ordered Ta0.5Nb0.5C (0 0 1) (I4_1/amd, No. 141), 11.1 Å film / vdW-DF / calculated band gap Eg 0.00 eV